| compound | symmetry | theory | remark | polycrystalline shear wave velocity [km s⁻¹] | θD^el [K] |
|---|---|---|---|---|---|
| Mn2Bi intermetallic | P4/nmm, No. 129 | HSE06 hybrid DFT | not the ground state | 1.684 | 199.4 |